At the r²SCAN level, trigonal CsRbMgCrH6 (space group P3m1, no. 156) (spins alternating (0001) planes) shows a magnetization M of 0.00 μ_B/atom.
At the r²SCAN level, monoclinic Co4NiPt4Cu (space group Cm, no. 8) shows a magnetization M of 1.00 μ_B/atom.
According to AM05, SrMnO3 (space group R-3c) (remark: not the ground state) has a magnetization M of 0.60 μ_B/atom.
At the GGA-PBEsol level, BaFeSeO6 (space group P312) shows a magnetization M of 0.22 μ_B/atom.
According to LDA, Ce2CuRuSi2 (space group P-4m2) has a magnetization M of 0.12 μ_B/atom.
According to r²SCAN, monoclinic Sr2Fe2BiAsN (space group Cm, no. 8) has a magnetization M of 0.01 μ_B/atom.
At the GGA-PBEsol level, monoclinic Ce2RhGe (space group P21/m, no. 11) shows a magnetization M of 0.14 μ_B/atom.
According to r²SCAN+rVV10, hexagonal Cr3AlN2 (space group P63/mmc, no. 194) has a magnetization M of 1.20 μ_B/atom.
At the GGA-PBEsol level, NpAu2Ge2 (space group I4/mmm) (+0.75% uniaxial strain along [100]) (remark: not the ground state) shows a magnetization M of 0.82 μ_B/atom.
At the LDA+SOC level, vanadium(IV) oxide(R) (+3% shear strain between [001] and [100]) shows a magnetization M of 0.30 μ_B/atom.
At the PBEsol+SOC level, rhombohedral Ca4Co3Ir3Pb2 (space group R-3m, no. 166) shows a magnetization M of 0.31 μ_B/atom.
At the r²SCAN level, orthorhombic Mn3Al5 (space group Cmmm, no. 65) (+1.5% biaxial strain in the (001) plane, other dimensions held) shows a magnetization M of 0.00 μ_B/atom.
According to SOGGA, cubic ZrNi4Sb (space group F-43m, no. 216) (+2.4% biaxial strain in the (001) plane, other dimensions held) has a magnetization M of 0.16 μ_B/atom.
At the WC level, Y3MnAl3SiGe (space group P-6) (spins ferromagnetic) shows a magnetization M of 0.19 μ_B/atom.
At the HSE level, tetragonal Fe2NiB (space group I-4, no. 82) (-0.5% uniaxial strain along [001]) shows a magnetization M of 1.56 μ_B/atom.
According to HLE17, triclinic Sr2LaRuO6 (space group P-1, no. 2) (remark: doubtful: the run may have ended in a false, metastable or unconverged electronic or spin state) has a magnetization M of 0.14 μ_B/atom.